Calculated properties

crystal & space group & case & theory & remark & result \\
\hline
monoclinic hafnium(IV) oxide & P21/c, no. 14 & silicon–tungsten complex (Si_Hf–W_Hf), charge +1, C1 symmetry, local vibrational mode: the highest of 2, mainly a stretch of O-Si & r2SCAN & its lab check passed, but had no case like this & Δω_harm (²⁸Si→³⁰Si at defect Si) -5.7 cm⁻¹; harmonic wavenumber shift Δν for ¹⁸O-for-¹⁶O substitution at one oxygen atom 1.64 Å from the defect's silicon -38.3 cm⁻¹ \\
(101) surface of α-cristobalite SiO2 with 4.9 Q³ silanols per nm² & - & reaction O-GaMe2* + Me2NNH2 → O-GaMe(NHNMe2)* + CH4 (co-reactant's ligand exchange; following O-H* + GaMe3 → O-GaMe2* + CH4; the grafted Ga is bonded to one O and one OH of the surface), 1.63 nm² supercell & RPBE//r²SCAN+rVV10 & r2SCAN+rVV10 missed its lab check on barriers & barrier height ΔE‡ referenced to the adsorbed reactant state 1.33 eV; E(TS) − E(separated reactants) 0.78 eV; activation barrier for the reverse reaction, starting from the adsorbed products 1.02 eV \\